Compound & Symmetry & Functional & RPA underestimation of the cohesive energy [eV/atom] \\
\hline
SrCa(O2)2 & C2 & derived from diffusion Monte Carlo on cohesion (with LDA's fixed nodes) and from the RPA on formation and cohesion (on r2SCAN's orbitals) & 0.17 \\
SrAlSiN3 & Cc & derived from diffusion Monte Carlo on cohesion (with LDA's fixed nodes) and from the RPA on formation and cohesion (on r2SCAN's orbitals) & 0.19 \\
Sr$_3$SiO$_5$ (tristrontium silicate) & I4/mcm & derived from diffusion Monte Carlo on cohesion (with LDA's fixed nodes) and from the RPA on formation and cohesion (on r2SCAN's orbitals) & 0.25 \\
Mg$_5$TeSe$_4$ & Immm & derived from diffusion Monte Carlo on cohesion (with LDA's fixed nodes) and from the RPA on formation and cohesion (on r2SCAN's orbitals) & 0.20 \\
Na6TeO6 & P21/c & derived from diffusion Monte Carlo on cohesion (with LDA's fixed nodes) and from the RPA on formation and cohesion (on r2SCAN's orbitals) & 0.06 \\
Sr$_2$Ca$_2$P$_2$O & I4/mmm & derived from diffusion Monte Carlo on cohesion (with LDA's fixed nodes) and from the RPA on formation and cohesion (on r2SCAN's orbitals) & 0.14 \\
BaSrF$_4$ & I4$_1$/amd & derived from diffusion Monte Carlo on cohesion (with LDA's fixed nodes) and from the RPA on formation and cohesion (on r2SCAN's orbitals) & 0.10 \\
Al$_2$SiTe & I-42d & derived from diffusion Monte Carlo on cohesion (with LDA's fixed nodes) and from the RPA on formation and cohesion (on r2SCAN's orbitals) & 0.19 \\
BaSeF & Cmce & derived from diffusion Monte Carlo on cohesion (with LDA's fixed nodes) and from the RPA on formation and cohesion (on r2SCAN's orbitals) & 0.20 \\
cubic boron arsenide & F-43m & derived from diffusion Monte Carlo on cohesion (with LDA's fixed nodes) and from the RPA on formation and cohesion (on r2SCAN's orbitals) & 0.27 \\
rocksalt magnesium sulfide & - & derived from diffusion Monte Carlo on cohesion (with LDA's fixed nodes) and from the RPA on formation and cohesion (on r2SCAN's orbitals) & 0.11 \\
Mg$_2$TeO$_5$ & C2/c & derived from diffusion Monte Carlo on cohesion (with LDA's fixed nodes) and from the RPA on formation and cohesion (on r2SCAN's orbitals) & 0.05 \\